Calculated properties

As measured, C (diamond, Fd-3m) has a hole mass of 1.1 m_e (single crystal, effective mass from Hall data, natural p-type, Hall measurements). C (#12) (-0.5% [100] uniaxial strain) was studied in DFT (r2SCAN), where its hole mass (harmonic mean over directions) equals 0.492 m_e, its energy relative to the unstrained cell equals 0.599 meV/atom and its uniaxial stress, positive in tension equals -5.865 GPa.
Al₅InP₂As₄ (#156) was studied in DD-PBE0, where its computed smallest direct gap equals 1.808 eV and its median energy of the optical transitions equals 5.001 eV.
When unstrained AlTi (phase not stated) is measured, the band gap is 0 eV (metallic, no gap). Within DFT (LDA), γ-AlTi (#123) ([110], [001] shear strain component = +1.5%) is found to have a computed band gap of 0.00 eV.
RuCa₃S₆ (#167) (fixed Sr₃RuS₆ cell) was studied in DFT (r2SCAN), where its mean distance to the nearest neighbour equals 2.532 Å and its mean distance from the Ca site to its 8 nearest neighbours equals 3.049 Å.
Within BEEF-vdW, Hf₃S₅Te (#156) is found to have a density of states within about 0.2 eV of the Fermi level of 0.214 states/eV per atom.
Within DFT-PBEsol, In₂GeS₅ (#1) is found to have a formation energy of -0.41 eV/atom.
NpSi₃ (#123) (+1.6% equibiaxial strain in (001)) was studied in hybrid DFT (HSE06), where its computed band gap equals 0.00 eV.
HfZrVSe6 (R3) (on the lattice of HfZrVS6) was studied in MGGAC, where its net magnetic moment equals 0.13 μB/atom.
ZnPb₅SeTe₅ (#156) was studied in GFN1-xTB (tight binding) (remark: without LO-TO splitting), where its highest zone-center phonon frequency equals 172 cm-1.
Within DFT (LDA), NbSn4S6Se4 (P3m1) (+1.2% shear strain between [11-20] and [1-100]) is found to have a density of states within about 0.4 eV of the Fermi level of 0.197 states/eV per atom.
Within DFT-PBEsol, In₈Y₃Ca (#160) is found to have a density of states within about 0.4 eV of the Fermi level of 0.556 states/eV per atom.
Within DFT (r2SCAN), PtCoFe₂La₂B₄ (#21) (+1.5% [001] uniaxial strain) is found to have a longest distance from B to its first shell of neighbours of 2.122 Å and a mean transverse strain of -0.349 %.
Al₄NiPtAgCu (#47) was studied in hybrid DFT (HSE06), where its computed band gap equals 0.00 eV.
Au₂Ca₂AsSb (#156) (+3% equibiaxial strain in (0001)) was studied in DFT-PBEsol, where its density of states within about 0.2 eV of the Fermi level equals 0.078 states/eV per atom, its energy relative to the unstrained cell equals 17.78 meV/atom and its mean in-plane stress, positive in tension equals 3.920 GPa.
Ge₄SSeTe₂ (#12) was studied in DFT (r2SCAN), where its computed band gap equals 0.29 eV.
Within DFT (r2SCAN), GaCd₂CuS₄ (#121) (-1.5% [001] uniaxial strain) is found to have a mean electron effective mass of 0.15 m_e.
TaHf₂Se₆ (#148) (-0.8% equibiaxial strain in (0001)) was studied in HSE06+D3(BJ), where its density of states within about 0.2 eV of the Fermi level equals 0.306 states/eV per atom.
Within DFT-PBEsol, PrTeCl (#129) is found to have a net magnetic moment of 0.67 μB/atom.
Within GFN1-xTB (tight binding), rhombohedral Bi₂Se₃ (+3% [11̄00] uniaxial strain) is found to have an energy relative to the unstrained cell of 3.659 meV/atom and a uniaxial stress, positive in tension of 1.553 GPa.
Within HISS, V₂CSb (#194) is found to have a computed band gap of 0.00 eV.
Pt₆MnLi₅ (#71) (magnetic ordering: ferromagnetic) was studied in AM05, where its density of states within about 0.4 eV of the Fermi level equals 0.477 states/eV per atom, its spin polarisation near the Fermi level equals 22.46 % and its largest spin moment on one atom equals 3.482 μB.
BeSiP₂ (#38) was studied in hybrid DFT (HSE06), where its volume equals 16.6 Å³/atom.
Experiment gives unstrained CO2 (solid, Pa-3) a density of 1.53 g/cm³. dry ice (CO₂) (+3% [110] uniaxial strain) was studied in HSE06+D3, where its density equals 1.580 g/cm³, its mean distance to the nearest neighbour equals 1.162 Å, its shortest distance from O to its first shell of neighbours equals 1.162 Å and its longest distance from O to its first shell of neighbours equals 1.163 Å.
AlTl₂MgCa (#119) was studied in rSCAN (remark: doubtful: it includes the strain energy of another functional's geometry), where its formation energy equals -0.20 eV/atom.